monoclinic Al5Ni (space group C2/m, No. 12), (100)-oriented surface, 6.7 Å thick film by DFT-PBE → density of states N(E) averaged over approximately E_F ± 0.2 eV 0.495 states/eV per atom
orthorhombic RuTiO4 (space group Cmmm, No. 65), (010)-oriented surface, 9.9 Å thick film by DFT-PBEsol → density of states N(E) averaged over approximately E_F ± 0.2 eV 0.539 states/eV per atom, spin polarisation near the Fermi level -17.12 %, max. atomic spin moment m_s 0.647 μ_B